DFT results

When nine-layer rhombohedral barium ruthenate is calculated with LDA, the mean density of states in a window of roughly ±0.4 eV centred on E_F is 0.604 states/eV per atom.
We ran MS-PBEl on Y2Cu4As5 [I4/mmm] (-0.8% uniaxial strain along [110]) and found that its mean density of states in a window of roughly ±0.4 eV centred on E_F is 0.296 states/eV per atom.
When Sn3Hg3Se5Te [P4mm] is calculated with r2SCAN, the mean density of states in a window of roughly ±0.4 eV centred on E_F is 0.286 states/eV per atom.
When Fe5Pt6Pd [Cmmm] is calculated with PBEsol, the mean density of states in a window of roughly ±0.4 eV centred on E_F is 0.833 states/eV per atom, the near-E_F spin polarization is -33.40 % and the largest on-site spin moment is 3.054 Bohr magnetons.
When MgIr2O6 [Cmmm] is calculated with PBEsol, the mean density of states in a window of roughly ±0.4 eV centred on E_F is 0.497 states/eV per atom.
We ran HSE06 on ReCu2Zn [P4/mmm] and found that its mean density of states in a window of roughly ±0.4 eV centred on E_F is 0.318 states/eV per atom.
We ran r²SCAN+rVV10 on NbPt3S8 [P-3m1] and found that its mean density of states in a window of roughly ±0.4 eV centred on E_F is 0.176 states/eV per atom.
When CrCdO6I [P-31m] is calculated with MS-B86bl (remark: doubtful), the mean density of states in a window of roughly ±0.4 eV centred on E_F is 0.418 states/eV per atom and the near-E_F spin polarization is 64.75 %.
We ran SCAN+rVV10 on AgCr4MnSe8 [F-43m] and found that its mean density of states in a window of roughly ±0.4 eV centred on E_F is 0.238 states/eV per atom, its near-E_F spin polarization is 63.14 % and its largest on-site spin moment is 4.276 Bohr magnetons.
We ran PBEsol on CuSn2Sb3 [Cm] (-1% biaxial strain in the (001) plane) and found that its mean density of states in a window of roughly ±0.4 eV centred on E_F is 0.239 states/eV per atom, its E_strained − E_unstrained is 1.991 meV atom⁻¹ and its mean in-plane stress (negative in compression) is -0.975 GPa.
When Pb3SnHg2Te6 [P3m1] is calculated with r2SCAN, the mean density of states in a window of roughly ±0.4 eV centred on E_F is 0.272 states/eV per atom.
We ran TM on MnFe2Ni8 [C2/m] (+3.6% uniaxial strain along [100]) and found that its mean density of states in a window of roughly ±0.4 eV centred on E_F is 0.928 states/eV per atom, its near-E_F spin polarization is -47.07 % and its largest on-site spin moment is 3.292 Bohr magnetons.
When ZrSn3S5Te3 [P3m1] (at 1 GPa) is calculated with LDA, the mean density of states in a window of roughly ±0.4 eV centred on E_F is 0.269 states/eV per atom.
When BaLaFeRuO6 [I-4] is calculated with mBEEF, the mean density of states in a window of roughly ±0.4 eV centred on E_F is 0.234 states/eV per atom, the near-E_F spin polarization is -99.13 % and the largest on-site spin moment is 3.960 Bohr magnetons.
When AgCuHgGeSe4 [Ama2] (+2.4% uniaxial strain along [100], other dimensions held) is calculated with HSE06, the mean density of states in a window of roughly ±0.4 eV centred on E_F is 0.297 states/eV per atom.
We ran WC on WTiO4 [I41md] (+2.4% biaxial strain in the (001) plane) (remark: doubtful: the average over energy may be far from the value at the Fermi level itself, and can even change the other way) and found that its mean density of states in a window of roughly ±0.4 eV centred on E_F is 0.490 states/eV per atom.
When Pd8Ga2Bi [C2/m] is calculated with r2SCAN, the mean density of states in a window of roughly ±0.4 eV centred on E_F is 0.402 states/eV per atom.
When TaMo3S7Te [P3m1] is calculated with optB88-vdW, the mean density of states in a window of roughly ±0.4 eV centred on E_F is 0.227 states/eV per atom.
We ran PBEsol on Ta8Nb2Pd [C2/m] and found that its mean density of states in a window of roughly ±0.4 eV centred on E_F is 0.952 states/eV per atom.
When Au2InSn [R3m] is calculated with BEEF-vdW (remark: doubtful), the mean density of states in a window of roughly ±0.4 eV centred on E_F is 0.387 states/eV per atom.
When Pd2Ni13 [P-1] is calculated with HSE06, the mean density of states in a window of roughly ±0.4 eV centred on E_F is 0.332 states/eV per atom, the near-E_F spin polarization is -37.86 % and the largest on-site spin moment is 1.046 Bohr magnetons.
We ran HSE06 on LaCu4Sn2 [I4/mcm] and found that its mean density of states in a window of roughly ±0.4 eV centred on E_F is 0.225 states/eV per atom, its G_H is 40.11 GPa, its E_Hill is 105.0 GPa, its C11 is 150.9 GPa, its C12 is 60.74 GPa and its C13 is 47.18 GPa.
We ran rev-vdW-DF2 on Pt4S5Te3 [Pm] (+4.5% shear strain between [100] and [010]) and found that its mean density of states in a window of roughly ±0.4 eV centred on E_F is 0.314 states/eV per atom, its E_strained − E_unstrained is 7.562 meV atom⁻¹ and its τ is 2.596 GPa.
We ran AM05 on In3Al2B2N7 [I4mm] (at 3 GPa) and found that its mean density of states in a window of roughly ±0.4 eV centred on E_F is 0.122 states/eV per atom.
When MgRh4ZnGa2 [P4/mmm] (P4/mmm order with 67% unlike pairs) is calculated with r2SCAN, the mean density of states in a window of roughly ±0.4 eV centred on E_F is 0.299 states/eV per atom and the total energy minus that of the P4/mmm configuration in which 100% of pairs are unlike is 13.37 meV atom⁻¹.
We ran r2SCAN on RbRaF6 [Pm-3] (remark: doubtful: the cells may differ in a second way, such as a distortion that only some of them made, so their differences needn't come from the stated change) and found that its mean density of states in a window of roughly ±0.4 eV centred on E_F is 0.940 states/eV per atom.
When Mo4ReS6Te4 [R3m] is calculated with r²SCAN-L, the mean density of states in a window of roughly ±0.4 eV centred on E_F is 0.297 states/eV per atom.
When RhSn4 [P3121] (-1% biaxial strain in the (11-20) plane) is calculated with r2SCAN, the mean density of states in a window of roughly ±0.4 eV centred on E_F is 0.280 states/eV per atom, the E_strained − E_unstrained is 2.236 meV atom⁻¹ and the mean in-plane stress (negative in compression) is -1.511 GPa.
When Fe2BC3 [Fmm2] (on the lattice of Ru2BC3) is calculated with PBEsol, the mean density of states in a window of roughly ±0.4 eV centred on E_F is 0.697 states/eV per atom, the near-E_F spin polarization is -63.66 % and the largest on-site spin moment is 2.477 Bohr magnetons.
We ran r2SCAN on Sc4SiSe2S [Cmmm] and found that its mean density of states in a window of roughly ±0.4 eV centred on E_F is 0.393 states/eV per atom and its ΔE vs. I4/mmm order is 12.69 meV atom⁻¹.
When Sc6TeO4 [C2/m] is calculated with HSE06, the mean density of states in a window of roughly ±0.4 eV centred on E_F is 0.290 states/eV per atom.
When BaCa2Zn11 [Immm] (+2.25% shear strain between [001] and [100]) is calculated with HSE06, the mean density of states in a window of roughly ±0.4 eV centred on E_F is 0.302 states/eV per atom, the E_strained − E_unstrained is 0.679 meV atom⁻¹ and the τ is 0.492 GPa.